Computed values

[r2SCAN+rVV10] NH adsorbed on α-cristobalite SiO2(101) with 2.4 OSiMe3 and 2.4 OH per nm², coverage 0.61 per nm², intact (remark: one of several forms of this termination; at best metastable, as a reacted form is lower in r2SCAN+rVV10): net Bader charge on the adsorbate = 0.01 e, vacuum level shift on adsorption = -0.04 eV, magnitude of the adsorbate's Hirshfeld spin moment = 1.89 μB
[harmonic transition-state theory on rev-vdW-DF2] NHNH* → 2 NH* on N/Ti-terminated TiN(100) (remark: this method missed its lab check on barriers): log10 of the forward rate constant in s⁻¹ (200 °C) = -2.1, log10 of the forward rate constant in s⁻¹ (300 °C) = 0.8, log10 of the forward rate constant in s⁻¹ (400 °C) = 2.8, log10 of the backward rate constant in s⁻¹ (300 °C, per site at unit coverages) = -0.6, log10 of the reaction probability per collision from the gas (300 °C) = 0.0
[r2SCAN+rVV10] freestanding (010)-oriented antipolar Pbca HfO₂ thin film with a thickness of 6 cation layers, H₂O adsorbed on both surfaces at 2 per 50 Å² each, indexed to lattice parameters 10.0, 5.2 and 5.0 Å (remark: not checked against measurements): mean cation Bader charge in cation layer 1 (counted from the surface, mean of both faces) = 2.65 e, mean cation Bader charge in cation layer 2 (counted from the surface, mean of both faces) = 2.66 e, mean cation Bader charge in cation layer 3 (counted from the surface, mean of both faces) = 2.66 e
[PBEsol on r2SCAN+rVV10 geometries] substrate-free Hf₀.₅Zr₀.₅O₂ film with a thickness of 5 cation layers, cut parallel to the (111) plane of the polar Pca21 crystal, both faces modified, each with 1 × (2 Cl replacing one O) per 45 Å² cell, Hf and Zr occupying alternate planes, polar along c (remark: not checked against measurements): energy of the crystal that it was cut from relative to the bulk monoclinic (P21/c) phase = 55.2 meV per cation
[ωB97M-V//ωB97X-D3(BJ)] gas-phase dissociation GaH2Ph⁺ → GaHPh + H⁺ (remark: not checked against measurements): dissociation energy at 0 K = 8.02 eV
[B3LYP-D4/C-PCM with no outer waters] aqueous [Ni(C2H3O2)(OH)(H2O)4], octahedral, triplet, ligand bound by 1 carboxyl O; ligand, in any protonation state: acetate: O-H bond length of the most positive H = 0.971 Å, zero-point energy = 423.5 kJ/mol, coordination number of Ni = 6
[r2SCAN meta-GGA] cation–anion codoped Pca2₁ Hf₀.₅Zr₀.₅O₂ (Ta on 6.25% of cation sites, N on 3.12% of anion sites), 0 GPa, one Hf₁₅Zr₁₅Ta₂O₆₂N₂ quasirandom supercell, spatially uniform +P to −P switching, cross-plane oxygen motion through Pbcm (remark: not checked against measurements): switching barrier = 160.1 meV per formula unit, energy of the reversed state relative to the start, with the dopants left in place = 7.3 meV per formula unit, spontaneous polarization (half the charge switched along c) = 68.5 μC/cm²
[r2SCAN meta-GGA] one N atom replacing one O atom in a-InGaZnO₄ at a reduced density of 4.75 g/cm³, charge +1, as N bonded to an O, with O bonded to Zn at 2.03 Å, In at 2.11 Å, and N bonded to Ga at 1.90 Å, Zn at 1.95 Å, Zn at 1.98 Å (remark: a learned potential made the glass): O-N bond length = 1.574 Å, highest harmonic wavenumber of the defect's atoms, with the host held = 722 cm-1, Bader charge of that O = -0.86 e, Bader charge of that N = -0.95 e
[a collision-limit estimate on ωB97M(2)//PBE0-D3(BJ)] the gas-phase reaction AlMe2(NHtBu) → AlMe2 + NHtBu (remark: not checked against measurements): log10 of an upper bound on the high-pressure rate constant in s⁻¹ (200 °C) = -28.0, log10 of an upper bound on the high-pressure rate constant in s⁻¹ (300 °C) = -19.6, log10 of an upper bound on the high-pressure rate constant in s⁻¹ (400 °C) = -13.8
[rev-vdW-DF2] elementary step Ru(C₂H₅)F₄* + * → RuF₄* + C₂H₅* on Ru(0001) (remark: this method missed its lab check; the saddle has no imaginary mode on a rigid slab; further bonds break past the saddle): activation barrier from the adsorbed reactant = 0.36 eV
[rev-vdW-DF2//r2SCAN+rVV10] bare cobalt(0001), H2O adsorbed on a full inhibitor layer of bis(dimethylamino)dimethylsilane (bound by SiMe2(NMe2)2 → SiC6H17N2* + ½ H2; 0.7 per nm²), lateral cell area: 1.47 nm² (remark: r2SCAN+rVV10 missed its lab check on layers' densities and losses): molecular adsorption energy (negative if bound) = -0.39 eV
[r2SCAN meta-GGA] V_N near the Al₂O₃/GaN(0001) interface, GaN (0001̄) N-face against Al₂O₃, interface 2, 0.9 Å into GaN, site bonded to 1 Al + 3 Ga (remark: one site in one model; a metastable level in HSE06; the same calculation in HSE06 missed its lab check): transition level above valence band of GaN (+2/+1) = 0.19 eV